At the hybrid DFT (HSE06) level, the (110) facet of Ca2MgCrN4 (calcium magnesium chromium nitride) in Pmn2_1 (Mg termination above CaN, from the bulk band edges) shows an electron affinity of 0.4 eV.
At the r2SCAN with HSE06 band edges level, the Dy_Zn defect in Zn2Ti3O8 (zinc titanium oxide) in P4_332 (remark: further charges may be stable) shows a zero phonon line (hole capture at charge 0) of 4.20 eV, a relaxation energy (hole capture at charge 0) of 0.78 eV, a mean phonon energy (hole capture at charge 0) of 77 meV, a lower bound on the Huang Rhys factor (hole capture at charge 0) of 10.1, a classical barrier to nonradiative capture (hole capture at charge 0) of 3.76 eV and an emission peak if radiative (hole capture at charge 0) of 3.42 eV.
At the r2SCAN with HSE06 band edges level, the Nd_Sr defect in SrAs2O6 in P-31m (in the growth that favours it most) shows a formation energy with Fermi level in mid gap of -0.02 eV.
According to r2SCAN+rVV10, the (001) surface of Y6Se5 in C2/m (ending in half a plane of Se over 3 Y) has an outer atoms move out from slab middle (Se) of 0.03 Å.